crystal & symmetry & case & theory & remark & result \\
\hline
half-Heusler NbRuSb & - & electron transport & r2SCAN with spin–orbit coupling & The undoped crystal's own electrons and holes change the coefficient by 10 μV/K or more up to 10¹⁸ per cm³ at 600 K and up to 10¹⁹ at 900 K, and the second set's often at heavier doping and lower temperature too. Those values hang on the gap, and on giving electrons and holes the same relaxation time. HSE06 gives these bands a gap of 1.00 eV & maximum power factor divided by relaxation time at room temperature 7.0 ×10¹⁰ W/(m K² s); maximum power factor divided by relaxation time at 600 K 27 ×10¹⁰ W/(m K² s); maximum power factor divided by relaxation time at 900 K 60 ×10¹⁰ W/(m K² s) \\
rhombohedral AgSScSe & R3m, No. 160 & electron transport & r2SCAN with spin–orbit coupling & The undoped crystal's own electrons and holes change the coefficient by 10 μV/K or more up to 10¹⁸ per cm³ at 900 K, and the second set's often at heavier doping and lower temperature too. Those values hang on the gap, and on giving electrons and holes the same relaxation time. r2SCAN usually makes a gap too narrow. HSE06 gives these bands a gap of 1.82 eV & maximum power factor divided by relaxation time at room temperature 21 ×10¹⁰ W/(m K² s); maximum power factor divided by relaxation time at 600 K 50 ×10¹⁰ W/(m K² s); maximum power factor divided by relaxation time at 900 K 78 ×10¹⁰ W/(m K² s) \\
tetragonal Cu$_{2}$O$_{2}$Sr & I4$_{1}$/amd, No. 141 & electron transport & r2SCAN with spin–orbit coupling & - & maximum power factor divided by relaxation time at room temperature 12 ×10¹⁰ W/(m K² s); maximum power factor divided by relaxation time at 600 K 33 ×10¹⁰ W/(m K² s); maximum power factor divided by relaxation time at 900 K 58 ×10¹⁰ W/(m K² s) \\
Al2GeTe & I-42d & holes & r2SCAN with spin–orbit coupling & - & maximum PF/τ at room temperature with a Seebeck coefficient of at least 100 μV/K in magnitude 9.2 ×10¹⁰ W/(m K² s) \\
huntite-type yttrium gallium borate & - & positive charge carriers (holes) & HSE06 with spin–orbit coupling & - & maximum power factor divided by relaxation time at room temperature 14 ×10¹⁰ W/(m K² s); maximum power factor divided by relaxation time at 600 K 15 ×10¹⁰ W/(m K² s); maximum power factor divided by relaxation time at 900 K 16 ×10¹⁰ W/(m K² s) \\
rhombohedral Cr$_{2}$K$_{2}$O$_{8}$Sr & R$\bar{3}$m, No. 166 & positive charge carriers (holes) & r2SCAN with spin–orbit coupling & - & maximum power factor divided by relaxation time at room temperature 9.5 ×10¹⁰ W/(m K² s); maximum power factor divided by relaxation time at 600 K 19 ×10¹⁰ W/(m K² s); maximum power factor divided by relaxation time at 900 K 22 ×10¹⁰ W/(m K² s) \\
rhombohedral silver orthoarsenate (Ag$_{3}$AsO$_{4}$) & R3c, No. 161 & electron transport & r2SCAN with spin–orbit coupling & The undoped crystal's own electrons and holes change the coefficient by 10 μV/K or more up to 10¹⁹ per cm³ at 600 K and up to 10¹⁹ at 900 K, and the second set's often at heavier doping and lower temperature too. Those values hang on the gap, and on giving electrons and holes the same relaxation time. r2SCAN usually makes a gap too narrow. HSE06 gives these bands a gap of 1.40 eV & maximum power factor divided by relaxation time at room temperature 2.9 ×10¹⁰ W/(m K² s); maximum power factor divided by relaxation time at 600 K 7.8 ×10¹⁰ W/(m K² s); maximum power factor divided by relaxation time at 900 K 14 ×10¹⁰ W/(m K² s) \\
hexagonal ordered Sr$_{0.5}$Ca$_{0.5}$P & P$\bar{6}$2m, No. 189 & electron transport & HSE06 with spin–orbit coupling & - & maximum power factor divided by relaxation time at room temperature 35 ×10¹⁰ W/(m K² s); maximum power factor divided by relaxation time at 600 K 76 ×10¹⁰ W/(m K² s); maximum power factor divided by relaxation time at 900 K 110 ×10¹⁰ W/(m K² s) \\
MgAu2O4 & I41/a & holes & HSE06 with spin–orbit coupling & - & maximum power factor divided by relaxation time at room temperature 52 ×10¹⁰ W/(m K² s); maximum power factor divided by relaxation time at 600 K 89 ×10¹⁰ W/(m K² s); maximum power factor divided by relaxation time at 900 K 110 ×10¹⁰ W/(m K² s) \\
Na3AlH6 & P21/c & electrons & HSE06 with spin–orbit coupling & - & maximum PF/τ at 600 K with a Seebeck coefficient of at least 100 μV/K in magnitude 7.3 ×10¹⁰ W/(m K² s); maximum PF/τ at 900 K with a Seebeck coefficient of at least 100 μV/K in magnitude 15 ×10¹⁰ W/(m K² s) \\
rhombohedral scandium(III) oxide (Sc$_{2}$O$_{3}$) & R$\bar{3}$c, No. 167 & electron transport & HSE06 with spin–orbit coupling & - & maximum power factor divided by relaxation time at room temperature 41 ×10¹⁰ W/(m K² s); maximum power factor divided by relaxation time at 600 K 70 ×10¹⁰ W/(m K² s); maximum power factor divided by relaxation time at 900 K 81 ×10¹⁰ W/(m K² s) \\
wolframite-type zinc tungsten oxide & - & electron transport & r2SCAN with spin–orbit coupling & - & maximum power factor divided by relaxation time at room temperature 5.4 ×10¹⁰ W/(m K² s); maximum power factor divided by relaxation time at 600 K 15 ×10¹⁰ W/(m K² s); maximum power factor divided by relaxation time at 900 K 21 ×10¹⁰ W/(m K² s) \\
rhombohedral ordered Cd$_{0.8}$Zn$_{0.2}$O & R3m, No. 160 & positive charge carriers (holes) & r2SCAN with spin–orbit coupling & The undoped crystal's own electrons and holes change the coefficient by 10 μV/K or more up to 10¹⁹ per cm³ at 300 K, up to 10²⁰ at 600 K and up to 10²⁰ at 900 K, and the second set's often at heavier doping and lower temperature too. Those values, of which some even have their sign reversed, hang on the gap, and on giving electrons and holes the same relaxation time. r2SCAN usually makes a gap too narrow. HSE06 gives these bands a gap of 1.08 eV & maximum PF/τ at room temperature with a Seebeck coefficient of at least 100 μV/K in magnitude 7.6 ×10¹⁰ W/(m K² s) \\
β-dialuminium titanium pentaoxide & - & positive charge carriers (holes) & HSE06 with spin–orbit coupling & - & maximum PF/τ at room temperature with a Seebeck coefficient of at least 100 μV/K in magnitude 4.9 ×10¹⁰ W/(m K² s) \\
trigonal tripotassium sodium disulfate (K$_{3}$Na(SO$_{4}$)$_{2}$) & P$\bar{3}$m1, No. 164 & electron transport & HSE06 with spin–orbit coupling & - & maximum power factor divided by relaxation time at room temperature 3.0 ×10¹⁰ W/(m K² s); maximum power factor divided by relaxation time at 600 K 8.3 ×10¹⁰ W/(m K² s); maximum power factor divided by relaxation time at 900 K 15 ×10¹⁰ W/(m K² s) \\
NaBaBi & P-62m & electrons & HSE06 with spin–orbit coupling & - & maximum PF/τ at room temperature with a Seebeck coefficient of at least 100 μV/K in magnitude 1.0 ×10¹⁰ W/(m K² s); maximum PF/τ at 600 K with a Seebeck coefficient of at least 100 μV/K in magnitude 2.9 ×10¹⁰ W/(m K² s); maximum PF/τ at 900 K with a Seebeck coefficient of at least 100 μV/K in magnitude 16 ×10¹⁰ W/(m K² s) \\
MgHgSe2 & Pmn21 & electrons & r2SCAN with spin–orbit coupling & - & maximum power factor divided by relaxation time at room temperature 1.4 ×10¹⁰ W/(m K² s); maximum power factor divided by relaxation time at 600 K 3.8 ×10¹⁰ W/(m K² s); maximum power factor divided by relaxation time at 900 K 6.9 ×10¹⁰ W/(m K² s) \\
Bi4V2O11 & P-1 & holes & r2SCAN with spin–orbit coupling & - & maximum power factor divided by relaxation time at room temperature 10 ×10¹⁰ W/(m K² s); maximum power factor divided by relaxation time at 600 K 14 ×10¹⁰ W/(m K² s); maximum power factor divided by relaxation time at 900 K 15 ×10¹⁰ W/(m K² s) \\
cubic Ba$_{2}$HfO$_{6}$Pt & Fm$\bar{3}$m, No. 225 & positive charge carriers (holes) & HSE06 with spin–orbit coupling & - & maximum power factor divided by relaxation time at room temperature 16 ×10¹⁰ W/(m K² s); maximum power factor divided by relaxation time at 600 K 30 ×10¹⁰ W/(m K² s); maximum power factor divided by relaxation time at 900 K 35 ×10¹⁰ W/(m K² s) \\
orthorhombic molybdic oxide (MoO$_{3}$) & Pna2$_{1}$, No. 33 & positive charge carriers (holes) & HSE06 with spin–orbit coupling & - & maximum power factor divided by relaxation time at room temperature 35 ×10¹⁰ W/(m K² s); maximum power factor divided by relaxation time at 600 K 58 ×10¹⁰ W/(m K² s); maximum power factor divided by relaxation time at 900 K 71 ×10¹⁰ W/(m K² s) \\
HfOSe & P213 & holes & HSE06 with spin–orbit coupling & - & maximum power factor divided by relaxation time at room temperature 6.3 ×10¹⁰ W/(m K² s); maximum power factor divided by relaxation time at 600 K 16 ×10¹⁰ W/(m K² s); maximum power factor divided by relaxation time at 900 K 28 ×10¹⁰ W/(m K² s) \\
monoclinic AsCdSbSn & Cc, No. 9 & positive charge carriers (holes) & r2SCAN with spin–orbit coupling & The undoped crystal's own electrons and holes change the coefficient by 10 μV/K or more up to 10¹⁹ per cm³ at 300 K, up to 10¹⁹ at 600 K and up to 10²⁰ at 900 K, and the second set's often at heavier doping and lower temperature too. Those values, of which some even have their sign reversed, hang on the gap, and on giving electrons and holes the same relaxation time. r2SCAN usually makes a gap too narrow. HSE06 gives these bands a gap of 0.09 eV & maximum power factor divided by relaxation time at room temperature 5.1 ×10¹⁰ W/(m K² s); maximum power factor divided by relaxation time at 600 K 19 ×10¹⁰ W/(m K² s); maximum power factor divided by relaxation time at 900 K 38 ×10¹⁰ W/(m K² s) \\
beta-erbium pyrosilicate & - & electron transport & r2SCAN with spin–orbit coupling & - & maximum power factor divided by relaxation time at room temperature 2.9 ×10¹⁰ W/(m K² s); maximum power factor divided by relaxation time at 600 K 8.0 ×10¹⁰ W/(m K² s); maximum power factor divided by relaxation time at 900 K 14 ×10¹⁰ W/(m K² s) \\
cubic O$_{8}$SnSr$_{6}$ & Fm$\bar{3}$m, No. 225 & electron transport & HSE06 with spin–orbit coupling & - & maximum power factor divided by relaxation time at room temperature 2.6 ×10¹⁰ W/(m K² s); maximum power factor divided by relaxation time at 600 K 7.3 ×10¹⁰ W/(m K² s); maximum power factor divided by relaxation time at 900 K 13 ×10¹⁰ W/(m K² s) \\